DFT results

At the N12-SX level, CsVOBr2Cl2 (C2, monoclinic) (remark: doubtful: the cell and its end members may not have kept one structure) shows a CsVOCl4–CsVOBr4 mixing energy (C2 endmembers as reference) of -0.089 meV/atom.